Computed values

| compound | system | functional | remark | EB(Hf 4f7/2) (adsorbate-free surface E_vac = 0, calibrated to one experimental line) [eV] |
|---|---|---|---|---|
| monoclinic HfO₂(-111) hydroxylated to 2.3 bridged and 2.3 terminal OH groups/nm² | Hf atom (in C3H9HfNO; bonded to N and O, and to 3 O of the surface) of the adsorbed product of the step (O)2Hf(NEtMe)2* + H2O → (O)2Hf(NEtMe)(OH)* + HNEtMe (earlier: Hf(NEtMe)4 binds at O-H and loses NEtMe as HNEtMe, then the grafted group loses NEtMe as HNEtMe to another O-H), coverage 0.76 per nm² | PBEsol ΔSCF on r2SCAN+rVV10 geometries | its lab check passed, but had no case like this; its calibration, in a metal, may not carry over; the product may have lower forms; less sure for a transition metal in a compound | 20.49 |
| α-cristobalite SiO2(101) with 4.9 single silanols per nm² | Hf atom (in C2H7HfO2S; bonded to 2 O and S, and to 2 O of the surface) of the adsorbed product of the step O-Hf(OMe)3* + H2S → O-Hf(OMe)2(SH)* + MeOH (earlier: Hf(OMe)4 monomer binds at O-H and loses OMe as MeOH), coverage 0.61 per nm² | r2SCAN ΔSCF on r2SCAN+rVV10 geometries | its lab check passed, but had no case like this; its calibration, in a metal, may not carry over; the product may have lower forms; less sure for a transition metal in a compound | 22.20 |
| amorphous Si₃N₄ with NH₂ and NH surface densities of 4.3 and 4.3 nm⁻², respectively | Hf atom (in Br3Hf; bonded to 3 Br, and to 2 N of the surface) of reacted HfBr4 (split into Br3Hf (on N) and Br (on Si)), coverage 0.86 per nm² | HSE06 ΔSCF on r2SCAN+rVV10 geometries | its lab check passed, but had no case like this; one small patch, and a learned potential made the glass; the surface is metastable, as it has a lower form; its calibration, in a metal, may not carry over; other products may be lower; less sure, as electrons probably drifted into a level that the hole pulls down; less sure for a transition metal in a compound | 21.02 |
| clean (100) surface of silicon with p(2×2) ordering of buckled dimers | Hf atom (in Cl2Hf; bonded to 2 Cl, and to 3 Si of the surface) of reacted HfCl4 (split into Cl2Hf (on Si) and 2 × Cl (on Si)), coverage 0.85 per nm² | HSE06 ΔSCF on r2SCAN+rVV10 geometries | its lab check passed, but had no case like this; its calibration, in a metal, may not carry over; other products may be lower; less sure, as electrons probably drifted into a level that the hole pulls down; less sure for a transition metal in a compound | 20.99 |
| hydroxylated α-Al₂O₃(0001) (15.3 bridging OH/nm²) | Hf atom (bonded to 4 F, and to 3 O of the surface) of intact adsorbed HfF4, coverage 0.73 per nm² | HSE06 ΔSCF on r2SCAN+rVV10 geometries | its lab check passed, but had no case like this; its calibration, in a metal, may not carry over; less sure for a transition metal in a compound | 20.85 |